Simulation summary

## P substituting for Rh at the Σ5 (310)[001] symmetric tilt grain boundary in RhAl with the CsCl structure, solute concentration at the boundary of 1 atom/0.84 nm²
r2SCAN meta-GGA results
remark: not checked against measurements; the solute relaxes over 1 Å off that site
segregation energy from a substitutional site in bulk RhAl (negative if bound) (most stable site): -2.61 eV

## gas-phase dissociation SbH2(vinyl)⁺ (rearranged) → SbH(vinyl) + H⁺
ωB97M-V//ωB97X-D3(BJ) results
remark: not checked against measurements
dissociation energy at 0 K: 8.69 eV

## gas-phase reaction [AlCl2(NEt2)]2 → 2 AlCl2(NEt2)
ωB97M-V//PBE0-D3(BJ) results
remark: not checked against measurements
dissociation enthalpy at 298 K: 282.9 kJ/mol
Gibbs energy of reaction at 298 K and 1 bar: 211 kJ/mol
Gibbs energy of reaction at 500 K and 1 bar: 165 kJ/mol
Gibbs energy of reaction at 700 K and 1 bar: 121 kJ/mol

## monoclinic zirconium dioxide, zirconium–oxygen divacancy, S = 1/2 center of charge -3 and roughly C1 symmetry, on the O site coordinated by 3 Zr at 2.09 Å on average
r2SCAN on HSE06 geometries results
net spin on all the O atoms: 0.28 electrons
net spin on all the Zr atoms: 0.72 electrons